Simulation summary

tetragonal CaTiN$_2$ (I4$_1$/amd, no. 141)
functional: LDA
density of states within about 0.2 eV of the Fermi level: 0.054 states/eV per atom

CsCl-type MnV
functional: SCAN
density of states within about 0.2 eV of the Fermi level: 0.253 states/eV per atom
mean Fermi velocity: 6.198 10⁵ m/s

B2 TiPt (Pm$\bar{3}$m, no. 221)
functional: r2SCAN+rVV10
density of states within about 0.2 eV of the Fermi level: 1.265 states/eV per atom
mean Fermi velocity: 4.227 10⁵ m/s

tetragonal Mo$_2$Mn (I4/mmm, no. 139)
functional: LDA (VWN)
remark: not the ground state
density of states within about 0.2 eV of the Fermi level: 1.273 states/eV per atom
mean Fermi velocity: 3.287 10⁵ m/s
spin polarisation near the Fermi level: 43.75 %
largest spin moment on one atom: 1.487 μB

orthorhombic Ti$_3$SiB (Cmcm, no. 63), P = 6 GPa
functional: HSE06
density of states within about 0.2 eV of the Fermi level: 0.463 states/eV per atom

VWZn (P3m1), -2% biaxial strain in the (11-20) plane
functional: r2SCAN
density of states within about 0.2 eV of the Fermi level: 0.647 states/eV per atom
mean Fermi velocity: 3.248 10⁵ m/s
energy relative to the unstrained cell: 14.91 meV/atom
mean in-plane stress, positive in tension: -8.911 GPa

rhombohedral Ti$_2$V$_3$Cu (R$\bar{3}$m, no. 166)
functional: r2SCAN
density of states within about 0.2 eV of the Fermi level: 1.066 states/eV per atom
shear modulus (Hill average): 71.52 GPa
Young's modulus (Hill average): 187.0 GPa
elastic constant C11: 242.0 GPa
elastic constant C12: 126.3 GPa
elastic constant C13: 104.0 GPa

C49 ZrSi$_2$, ε = +2.25% along [100], all other strain components zero
functional: MVS
remark: doubtful: the k-mesh, or the interpolation on it, may be too coarse
density of states within about 0.2 eV of the Fermi level: 0.241 states/eV per atom